DFT results

Within HSE06, tungsten substituting for molybdenum (site 2 of 4) in a sheet of TiMo4S8Se2 (on 1 of 8 sublattice sites) is found to have a calculated largest energy gap near the Fermi level of 0.950 eV and a calculated E_LUMO − E_HOMO of 0.274 eV. a V2Al3(001) slab in P4132, No. 213 (film thickness 6.6 Å) was studied in HSE06 (remark: doubtful: it includes the strain energy of another functional's geometry), where its surface energy equals 1.8 J m⁻².